DFT results

r²SCAN+SOC run on Pb2CdS2Se (space group C2) (remark: doubtful: it includes the strain energy of another functional's geometry) finished: E − E(Imm2 ordering) = 2.061 meV per atom
LDA run on MgHg2S3 (space group Cm) (remark: doubtful: it includes the strain energy of another functional's geometry) finished: E − E(Imm2 ordering) = 1.574 meV per atom
HSE06 run on UCo2Ni2In (space group C222_1) (remark: doubtful: it includes the strain energy of another functional's geometry) finished: E − E(Imm2 ordering) = -11.28 meV per atom
LDA run on CaMg5ZnCu (space group C2/c) (remark: doubtful: it includes the strain energy of another functional's geometry) finished: E − E(Imm2 ordering) = 1.750 meV per atom
PBEsol run on BaSrZr2O6 (space group Pmma), Pmma atomic arrangement with 33% mixed pairs finished: E − E(Imm2 ordering) = -0.502 meV per atom
PET-OMAD-S (machine-learned potential) run on SbAs (space group C2/c) (remark: doubtful: it includes the strain energy of another functional's geometry) finished: E − E(Imm2 ordering) = 32.79 meV per atom
WC run on Y2Sc2InN5 (space group Immm) (remark: doubtful: it includes the strain energy of another functional's geometry) finished: E − E(Imm2 ordering) = 4.914 meV per atom
PBE0 run on SrPbHf2O6 (space group Pmma), Pmma order with 67% unlike pairs (remark: doubtful: it includes the strain energy of another functional's geometry) finished: E − E(Imm2 ordering) = 0.927 meV per atom